Simulation summary

Within r2SCAN meta-GGA, Y$_2$ScIn$_3$N$_6$ [C2, monoclinic] (uniaxial strain ∥ [001]: +0.8%) is found to have an average volume per atom of 13.2 Å^3/atom.
LaGdO$_2$Te [P3m1, trigonal] was studied in DFT (PBE), where its net magnetic moment μ equals 1.40 Bohr magnetons per atom.